Calculated properties

compound  case  method  remark  infrared band strength per cell for out-of-plane polarisation [km/mol]
Q³ α-cristobalite SiO₂(101) surface (4.9 SiOH nm⁻²)  band of the O-H stretch of weakly hydrogen-bonded OH bonded to Si (one mode per cell) at the reacting site after the step O-H* + Si(nPr)(OMe)3 → O-Si(OMe)3* + C3H8, A_cell = 1.6 nm²  PBEsol  not checked against measurements; the product may have lower forms  5.8